DFT results

Calculations on AcAuZn (space group P6_3/mmc, hexagonal) with r²SCAN yield a real permittivity ε′ at 633 nm of -15 and an imaginary part of the dielectric function at 633 nm of 11.